| Formula | System | Theory | Remark | Result |
|---|---|---|---|---|
| clean (110) facet of Mo | reaction Ru(EtCp)2 → C14H17Ru* + H* (by C-H scission; Ru(EtCp)2 = bis(ethylcyclopentadienyl)ruthenium) at a full inhibitor layer of 3-hexyne (bound by hexyne → C6H9* + ½ H2; 3.3 per nm²), less one molecule per cell,, in-plane cell area 1.54 nm² | rev-vdW-DF2//r²SCAN+rVV10 | not checked against measurements | ΔETS (vs. separated reactants) 0.13 eV; activation barrier relative to the adsorbed state 0.75 eV; transition-state energy difference between the inhibited and uninhibited surfaces (inhibited − uninhibited, each at its best site) 2.83 eV; ΔE, separated reactants → adsorbed products -0.88 eV |
| aqueous conversion of [Co(C2H8N2)(OH)(H2O)2]⁺ (trigonal bipyramidal, quartet, ligand bound by 2 amine N) to [Co(C2H8N2)(OH)(H2O)]⁺ (tetrahedral, quartet, ligand bound by 2 amine N) | balanced by liquid water; ligand, in any protonation state: ethylenediamine | PBE0-D3(BJ)/SMD//B3LYP-D4 with no outer waters | not checked against measurements | standard free energy change ΔG° at 25 °C -1.9 kJ mol⁻¹ |